First-principles data

amorphous InGaZnO4 of low density (5.53 g/cm³), O atom (bonded to 1 Ga and 2 Zn; 2.76 Å from the defect) at interstitial H (charge +1; as a hydroxyl; nearest metals Ga at 2.3 Å, Ga at 2.3 Å, Zn at 2.5 Å, In at 2.9 Å and In at 3.0 Å) by HSE06 on r2SCAN geometries (remark: such values missed their lab check; a learned potential made the glass; includes a lasting rearrangement of the glass) => quadrupole coupling C_Q of ¹⁷O 5.08 MHz